porous low-k organosilicate glass (SiCOH) with two methyl groups per three Si atoms (simulated as Si27C18O45H54), reaction Si-O + HF → Si-F + H-O of one molecule with one Si-O bond, for one 1.64 Å Si–O bond selected for low transition-state energy, attacked Si coordinated by 3 O and 1 C, leaving O by 2 Si, Si–O–Si angle 128°
functional: transition-state theory on r²SCAN+rVV10
remark: not checked against measurements; the glass is a bond-switching model; no tunnelling or back reaction
log₁₀ A (pre-exponential factor A in s⁻¹, with zero-point correction, 900 °C): 12.5

organosilicate glass (SiCOH) with one methyl group to each Si (modelled as Si22C22O33H66), reaction Si-O + HF → Si-F + H-O of one molecule with one Si-O bond, at one 1.63 Å bond picked as typical, with the attacked Si bonded to 3 O and 1 C, and the leaving O to 2 Si at an angle of 133° to the bond
functional: transition-state theory on r²SCAN+rVV10
remark: not checked against measurements; the glass is a bond-switching model; no tunnelling or back reaction
log₁₀ A (pre-exponential factor A in s⁻¹, with zero-point correction, 900 °C): 12.1

amorphous C96H54 (a-C:H, [H] = 36 at.%), reaction C=C + HF → C(F)-CH of one molecule with one C=C bond, at one 1.34 Å bond picked for a low transition state, with the attacked C bonded to 3 C, and the double bond's other C to 1 H and 2 C at angles of 116° and 128° to the bond
functional: transition-state theory on r²SCAN+rVV10
remark: not checked against measurements; the glass is a bond-switching model; no tunnelling or back reaction
log₁₀ A (pre-exponential factor A in s⁻¹, with zero-point correction, 25 °C): 13.5
log10 of the first-order rate constant in s⁻¹ at 400 °C for a molecule adjacent to the bond: 6.1
log₁₀ of the pseudo-first-order rate constant per bond in s⁻¹, in equilibrium with gas at 1 bar and 400 °C: 2.2
log₁₀ A (pre-exponential factor A in s⁻¹, with zero-point correction, 400 °C): 13.0
log10 of the first-order rate constant in s⁻¹ at 900 °C for a molecule adjacent to the bond: 8.9
log₁₀ of the pseudo-first-order rate constant per bond in s⁻¹, in equilibrium with gas at 1 bar and 900 °C: 3.9

amorphous SiOCN with 11% H (modelled as Si40O40N18C10H14), reaction Si-N + H2O → Si-OH + H-N of one molecule with one Si-N bond, at one 1.72 Å bond picked as typical, with the attacked Si bonded to 2 O and 2 N, and the leaving N to 3 Si at angles of 122° and 127° to the bond
functional: transition-state theory on r²SCAN+rVV10
remark: not checked against measurements; the glass is a bond-switching model; the attacked bond doesn't fully break; no tunnelling or back reaction
log₁₀ A (pre-exponential factor A in s⁻¹, with zero-point correction, 25 °C): 13.9
log10 of the first-order rate constant in s⁻¹ at 400 °C for a molecule adjacent to the bond: 0.3
log₁₀ of the pseudo-first-order rate constant per bond in s⁻¹, in equilibrium with gas at 1 bar and 400 °C: -4.7
log₁₀ A (pre-exponential factor A in s⁻¹, with zero-point correction, 400 °C): 12.9
log10 of the first-order rate constant in s⁻¹ at 900 °C for a molecule adjacent to the bond: 5.3
log₁₀ of the pseudo-first-order rate constant per bond in s⁻¹, in equilibrium with gas at 1 bar and 900 °C: -0.5

phosphosilicate glass with one P to eight Si (modelled as Si32P4O74), reaction P-O + HCl → P-Cl + H-O of one molecule with one P-O bond, at one 1.58 Å bond picked for a low transition state, with the attacked P bonded to 4 O, and the leaving O to 1 P and 1 Si at an angle of 137° to the bond
functional: transition-state theory on r²SCAN+rVV10
remark: not checked against measurements; the glass is a bond-switching model; other bonds change too; the highest of 2 saddles; no tunnelling or back reaction
log₁₀ A (pre-exponential factor A in s⁻¹, with zero-point correction, 900 °C): 12.1

hydrogenated amorphous silicon nitride (SiN:H) with 20% H (modelled as Si44N62H26), reaction Si-N + H2O → Si-OH + H-N of one molecule with one Si-N bond, at one 1.71 Å bond picked as typical, with the attacked Si bonded to 4 N, and the leaving N to 3 Si at angles of 111° and 131° to the bond
functional: transition-state theory on r²SCAN+rVV10
remark: not checked against measurements; the glass is a bond-switching model; other bonds change too; the attacked bond doesn't fully break; no tunnelling or back reaction
log₁₀ A (pre-exponential factor A in s⁻¹, with zero-point correction, 25 °C): 14.0
log10 of the first-order rate constant in s⁻¹ at 400 °C for a molecule adjacent to the bond: 1.6
log₁₀ of the pseudo-first-order rate constant per bond in s⁻¹, in equilibrium with gas at 1 bar and 400 °C: -10.2
log₁₀ A (pre-exponential factor A in s⁻¹, with zero-point correction, 400 °C): 12.9
log10 of the first-order rate constant in s⁻¹ at 900 °C for a molecule adjacent to the bond: 6.1
log₁₀ of the pseudo-first-order rate constant per bond in s⁻¹, in equilibrium with gas at 1 bar and 900 °C: -3.9

a-SiCN:H with 39 at.% H (modeled as Si36N22C28H54), reaction Si-H + H2S → Si-SH + H2 of one molecule with one Si-H bond, reaction at Si having 1 Si–H, 1 Si–N and 2 Si–C bonds, cleaving a representative 1.5 Å bond to H that is coordinated to 1 Si
functional: transition-state theory on r²SCAN+rVV10
remark: not checked against measurements; the glass is a bond-switching model; no tunnelling or back reaction
log₁₀ A (pre-exponential factor A in s⁻¹, with zero-point correction, 900 °C): 11.9

amorphous SiO2 with one OH group to six Si (modelled as Si36O75H6), reaction Si-O + H2O → Si-OH + H-O of one molecule with one Si-O bond, at one 1.61 Å bond picked as typical, with the attacked Si bonded to 4 O, and the leaving O to 2 Si at an angle of 171° to the bond
functional: transition-state theory on r²SCAN+rVV10
remark: not checked against measurements; the glass is a bond-switching model; rough, as the saddle's unstable mode wasn't resolved; no tunnelling or back reaction
log₁₀ A (pre-exponential factor A in s⁻¹, with zero-point correction, 25 °C): 12.9
log10 of the first-order rate constant in s⁻¹ at 400 °C for a molecule adjacent to the bond: 0.5
log₁₀ of the pseudo-first-order rate constant per bond in s⁻¹, in equilibrium with gas at 1 bar and 400 °C: -4.6
log₁₀ A (pre-exponential factor A in s⁻¹, with zero-point correction, 400 °C): 12.5
log10 of the first-order rate constant in s⁻¹ at 900 °C for a molecule adjacent to the bond: 5.5
log₁₀ of the pseudo-first-order rate constant per bond in s⁻¹, in equilibrium with gas at 1 bar and 900 °C: -0.6